Hf<sub>2</sub>CN(100) slab (space group C2/m), film 9.7 angstroms in thickness by DFT (PBE) => workfunction 3.29 eV
FePTe<sub>3</sub>, 2D sheet by HSEsol => ionization energy 5.82 eV
CdHgSSe(11-20) slab (space group R3m), film 6.5 angstroms in thickness by PBE+D3 (remark: doubtful: it includes the strain energy of another functional's geometry) => E<sub>surf</sub> 0.52 J/m2
Mg<sub>4</sub>ZnO<sub>5</sub> (space group R-3m), neutral Zn monovacancy, periodic cell with 40 atoms by DFT (LDA) => net magnetic moment of the simulation cell (spin only) 1.992 μ_B, max. atomic spin moment m<sub>s</sub> 0.252 μ_B
In2Sb2SeTe5 (space group Cm) by PET-OMat-S (machine-learned potential) => lowest ω<sub>opt</sub>(Γ) (< 0 if imaginary) 16.41 cm-1
Li<sub>2</sub>ClI (space group R-3m), neutral I monovacancy, periodic cell with 28 atoms by DFT (LDA) => net magnetic moment of the simulation cell (spin only) 1 μ_B, max. atomic spin moment m<sub>s</sub> 0.018 μ_B
TaTi<sub>3</sub>Si<sub>4</sub> (space group Pmmm) by DFT (PBE) => density of electronic states g(E) within roughly 0.4 eV on either side of the Fermi level 0.576 states/eV per atom
HfTiN<sub>2</sub> (space group P4/mmm) by DFT (r2SCAN) => formation enthalpy -1.97 eV per atom
TiWO<sub>4</sub> (space group I-4m2) by optB86b-vdW+U => calculated energy gap 0.00 eV
In3Ga2Al3N8 (space group Pm), C substituting for N (site 5 of 8), 12.5% C by DFT (LDA) (remark: doubtful) => net magnetic moment of the simulation cell (spin only) 0.143 μ_B, max. atomic spin moment m<sub>s</sub> 0.070 μ_B
HfSnGe<sub>2</sub>O<sub>8</sub> (space group Cmm2), neutral interstitial H atom, relative to the pure elements, supercell of 24 atoms by LAK (remark: doubtful: it includes the strain energy of another functional's geometry) => defect formation enthalpy ΔH<sub>f</sub> 2.04 eV
Zn<sub>4</sub>TeSe<sub>2</sub>S (space group P-42m) by PBEsol+D3(BJ) => directionally averaged hole effective mass (harmonic mean) 0.228 m_e